carbon-containing 52.2° asymmetric Σ75 boundary with GB planes (3 4̄ 0) and (2 1̄1 10) in bcc molybdenum, lowest-energy solute arrangement identified, 5.37 per nm²; PBEsol (remark: not checked against measurements); per-solute average segregation energy vs. the ground-state site in bulk Mo, negative if bound -2.06 eV